DFT results

| Crystal | Space group | System | Functional | Formation energy [eV/atom] | experimental value |
|---|---|---|---|---|---|
| Fe2Ni3 | C2/m | - | r2SCAN | -0.07 | - |
| cubic Ir4 La1 Lu1 | F-43m | - | r2SCAN | -0.78 | - |
| α-silver antimony sulfide | C2/c | - | r²SCAN+rVV10 | -0.26 | AgSbS2 (phase not stated): formation enthalpy -103 kJ/mol, or -0.267 eV/atom (298 K, EMF) |
| orthorhombic Fe1 Gd1 Ni4 | Cmmm | - | r2SCAN | -0.27 | - |
| SmCo9Si4 | I4/mcm | - | r2SCAN | -0.40 | - |
| tetragonal Hg1 Mg1 P4 Sn2 | I-4 | - | r²SCAN+rVV10 | -0.20 | - |
| trigonal Au6 Se5 Tl4 | P31m | - | r2SCAN | -0.25 | - |
| orthorhombic La4 Ni1 O8 | Cmmm | - | r²SCAN+U | -3.07 | - |
| rhombohedral Ba24 O32 Sr7 Yb1 | R3m | - | r²SCAN0 | -2.77 | - |
| tetragonal Ba2 O7 Sr1 Ti2 | I4/mmm | - | r2SCAN | -3.35 | - |
| LuOsB2 | Pnma | - | r2SCAN | -0.69 | - |
| monoclinic Pb4 Sn11 Ta1 Te16 | Cm | - | r²SCAN+rVV10 | -0.26 | - |
| cubic Cr4 In1 Se8 | F-43m | - | r2SCAN | -0.78 | - |
| monoclinic As2 Dy1 K3 S8 | C2/c | - | r²SCAN+rVV10 | -1.08 | - |
| pyrochlore lutetium hafnate | - | - | r2SCAN | -3.76 | - |
| zircon-type samarium vanadate | - | - | r2SCAN | -3.29 | - |
| orthorhombic Mo1 W1 | Cmmm | - | r2SCAN | 0.00 | - |
| Y3In | P63/mmc | - | r²SCAN+rVV10 | -0.36 | - |
| Lu4GeSe3 | I4/mmm | - | r2SCAN | -1.69 | - |
| triclinic Mo1 O4 Sc1 | P-1 | spin-restricted | HSE06 | -2.63 | - |
| monoclinic Lu1 Mo1 O4 | C2/c | - | HSE06 | -2.71 | - |
| trigonal As2 Br3 La4 | P-3m1 | - | optB86b-vdW | -1.72 | - |
| hexagonal La2 O9 Si3 | P6_3/m | - | r2SCAN | -3.35 | - |
| rhombohedral Ba2 La1 O6 Sb1 | R-3 | - | HSE06 | -2.67 | - |